Computed values

ClK3OS3W (space group Pca2_1) was studied in r2SCAN+rVV10, where its energy offset between the first and second valence bands equals 0.00 eV. Within r²SCAN, Au2SnSr2 (space group C2/c) is found to have an interband imaginary permittivity ε″ at 3 eV of 6.2 and an interband imaginary permittivity ε″ at 5 eV of 5.4.